First-principles data

BaAl2SnO6 (space group R32), at 4.5 GPa by DFT-PBE => m$_e$* 0.19 m₀
TiCl$_4$ (titanium tetrachloride) (space group P2/c), fixed ZrCl$_4$ cell by DFT (LDA) (remark: doubtful) => m$_e$* 5.67 m₀
Cs$_2$ZrF$_6$ (cesium hexafluorozirconate) (space group P$\bar{3}$m1) by DFT (LDA) (remark: doubtful) => m$_e$* 3.57 m₀
InAl$_2$F$_9$ (space group P4/mmm), at 6 GPa by DFT (LDA) => m$_e$* 0.68 m₀